Zr3GeO8 [I-42m], point defect Li_i⁰, 24-atom simulation cell by DFT (LDA) (remark: doubtful: the moment doesn't fit the electron count, so bands are partly filled on this k-mesh) → total spin magnetic moment of the cell 0.767 μB, maximum local spin moment 0.183 μB
FeCu2Al4 [I4/mmm], (101) facet, t_film = 11.5 Å by r²SCAN+rVV10 → workfunction 4.59 eV
Ca4Cu [Pm-3m], point defect Li_Cu, 1-in-8 replacement by DFT-r2SCAN → density of electronic states g(E) within roughly 0.4 eV on either side of the Fermi level 0.987 states/eV per atom
HfTi3P2 [I4mm], point defect V_P⁰ (next to 1 Hf and 8 Ti), 30-atom simulation cell by DFT-r2SCAN → average nearest-neighbor outward relaxation at the defect site 0.046 Å, largest displacement magnitude among host-lattice atoms 0.133 Å